formula & system & functional & remark & adsorption energy (negative if bound) [eV] \\
\hline
SnCl$_4$-adsorbed hydroxylated α-Al$_2$O$_3$ (0001) surface, 15.3 bridging OH groups/nm² & 0.73 intact molecules per nm² & r2SCAN+rVV10 & not checked against measurements; a bond of the surface opens & -1.13 \\
EtI adsorbed on bare TiN(100) & 0.86 intact molecules per nm² & r2SCAN+rVV10 & this method missed its lab check & -0.71 \\